{"formula": "bare TiN(100)", "case": "reaction Mo(CO)6 → Mo(CO)5* + CO* at a full inhibitor layer of benzotriazole (bound by benzotriazole → C6H4N3* + ½ H2; 5.0 per nm²), less one molecule per cell,, 1.78 nm² cell", "xc": "r2SCAN+rVV10", "QTAIM charge of the reacting Ti atom at the transition state [e]": 1.90, "QTAIM charge of the reacting Mo atom at the transition state [e]": 1.40, "QTAIM charge of the reacting C atom at the transition state [e]": 1.21}